DFT results

Sc2BiS (space group C2/m) / DFT (r2SCAN) / near-Fermi-level density of states (DOS, window half-width ≈ 0.4 eV): 0.493 states/eV per atom
PdIr7Si4 (space group #121) / HSE12 / near-Fermi-level density of states (DOS, window half-width ≈ 0.4 eV): 0.373 states/eV per atom
Ga7NP3Sb3 (space group #160), on the lattice of Ga7NP3As3 / DFT (LDA) / near-Fermi-level density of states (DOS, window half-width ≈ 0.4 eV): 0.134 states/eV per atom
V4Fe3Co3Al2 (space group I4/mmm) / DFT (PBEsol) / near-Fermi-level density of states (DOS, window half-width ≈ 0.4 eV): 1.013 states/eV per atom / spin polarisation of the electronic states near the Fermi level: 29.56 % / shear modulus (VRH average): 92.56 GPa / Young's modulus E in the Hill approximation: 243.2 GPa / highest Γ-point phonon frequency of the simulation cell: 373.6 cm-1 / largest single-site spin moment (m_max): 1.242 μ_B
HfMoSn2S8 (space group #12), +1.5% biaxial strain in the (010) plane / r²SCAN+SOC / near-Fermi-level density of states (DOS, window half-width ≈ 0.4 eV): 0.433 states/eV per atom / total energy per atom referenced to zero strain: 2.957 meV/atom / avg. in-plane stress (+ = tension): 1.370 GPa
ordered Hf0.25Zr0.75Se0.25Te1.75 (space group #6) / r²SCAN+D3(BJ) / near-Fermi-level density of states (DOS, window half-width ≈ 0.4 eV): 0.218 states/eV per atom
VRhPtZn (space group #119) / AM05 / near-Fermi-level density of states (DOS, window half-width ≈ 0.4 eV): 0.932 states/eV per atom / spin polarisation of the electronic states near the Fermi level: 19.01 % / largest single-site spin moment (m_max): 0.261 μ_B
Pd4Ge (space group #10) / HISS / near-Fermi-level density of states (DOS, window half-width ≈ 0.4 eV): 0.275 states/eV per atom
Co2Al2Ge (space group C2/m) / DFT (PBEsol) / near-Fermi-level density of states (DOS, window half-width ≈ 0.4 eV): 0.610 states/eV per atom / highest Γ-point phonon frequency of the simulation cell: 385.9 cm-1
BaSrRu4P4 (space group Cmmm) / hybrid DFT (HSE06) / near-Fermi-level density of states (DOS, window half-width ≈ 0.4 eV): 0.245 states/eV per atom / highest Γ-point phonon frequency of the simulation cell: 423.8 cm-1 / enthalpy of mixing ΔH_mix from the I4/mmm end members BaRu2P2 and SrRu2P2: 11.14 meV/atom
B2 CoTi / DFT (LDA) / near-Fermi-level density of states (DOS, window half-width ≈ 0.4 eV): 1.367 states/eV per atom / largest single-site spin moment (m_max): 0.000 μ_B
VIrO4 (space group #65) / DFT (r2SCAN) / near-Fermi-level density of states (DOS, window half-width ≈ 0.4 eV): 0.484 states/eV per atom / spin polarisation of the electronic states near the Fermi level: 38.33 % / highest Γ-point phonon frequency of the simulation cell: 713.1 cm-1 / largest single-site spin moment (m_max): 0.862 μ_B
Zr3ZnIn2 (space group #123) / DFT (PBEsol) / near-Fermi-level density of states (DOS, window half-width ≈ 0.4 eV): 0.726 states/eV per atom
ordered SrCdSi0.25Ge0.75 (space group #107), on the lattice of Ca4Cd4SiGe3 / DFT (LDA) / near-Fermi-level density of states (DOS, window half-width ≈ 0.4 eV): 0.268 states/eV per atom
BaMgAu2Zn2 (space group #12) / optPBE-vdW / near-Fermi-level density of states (DOS, window half-width ≈ 0.4 eV): 0.459 states/eV per atom
Cd3Sn3Bi2AsSb3 (space group #8) / hybrid DFT (HSE06) / near-Fermi-level density of states (DOS, window half-width ≈ 0.4 eV): 0.144 states/eV per atom / enthalpy of mixing ΔH_mix from the R3m end members CdSnAsSb and CdSnBiSb: -2.357 meV/atom
ordered Ba2Sb0.75As0.25 (space group #38) / WC / near-Fermi-level density of states (DOS, window half-width ≈ 0.4 eV): 0.562 states/eV per atom
ZrTi (space group P-3m1), 4 + 4 superlattice / vdW-DF-C09 / near-Fermi-level density of states (DOS, window half-width ≈ 0.4 eV): 1.312 states/eV per atom
V4NiPd (space group P2/m) / DFT (LDA) / near-Fermi-level density of states (DOS, window half-width ≈ 0.4 eV): 1.061 states/eV per atom
Ba6SrCa2Zn3 (space group #35), -1.5% biaxial strain in the (001) plane / DFT (r2SCAN) / near-Fermi-level density of states (DOS, window half-width ≈ 0.4 eV): 1.107 states/eV per atom / total energy per atom referenced to zero strain: 1.819 meV/atom / avg. in-plane stress (+ = tension): -0.500 GPa
Sr4Ag3AuBi4 (space group #8) / DFT (r2SCAN) / near-Fermi-level density of states (DOS, window half-width ≈ 0.4 eV): 0.053 states/eV per atom / enthalpy of mixing ΔH_mix from the P63mc end members SrAuBi and SrAgBi: 1.779 meV/atom
FePt3 (space group #123) / DFT (LDA) / near-Fermi-level density of states (DOS, window half-width ≈ 0.4 eV): 0.956 states/eV per atom / largest single-site spin moment (m_max): 3.165 μ_B [experiment: FePt3 (Cu3Au type, Pm-3m): ordered moment 3.3 μB (for Fe, 0 K, saturation moment)]
Pd7Au (space group #12) / DFT (r2SCAN) / near-Fermi-level density of states (DOS, window half-width ≈ 0.4 eV): 1.603 states/eV per atom / highest Γ-point phonon frequency of the simulation cell: 211.5 cm-1 / ΔE_mix vs. P63/mmc Pd and P63/mmc Au: -21.45 meV/atom
ordered NiSn1.25Ge0.75 (space group #215), +2.4% uniaxial strain along [001], other dimensions held / HISS / near-Fermi-level density of states (DOS, window half-width ≈ 0.4 eV): 0.256 states/eV per atom / total energy per atom referenced to zero strain: 5.589 meV/atom / uniaxial tensile stress (negative in compression): 4.013 GPa